Simulation summary

| Compound | Space group | Case | Theory | Distance from Cr to its nearest atom (in the bulk, charge +1) [Å] | Löwdin charge of Cr (in the bulk, charge +1) [e] | Hirshfeld moment of Cr (in the bulk, charge +1) [μB] |
|---|---|---|---|---|---|---|
| GaN | P6_3mc, No. 186 | Cr_Ga at a perfect a-type screw dislocation in the basal plane, Burgers vector 1/3⟨11-20⟩, line along ⟨11-20⟩, core structure: shuffle set, in the middle of a six-membered ring, one defect per 12.7 Å of line | r²SCAN | 1.88 | 1.35 | 1.85 |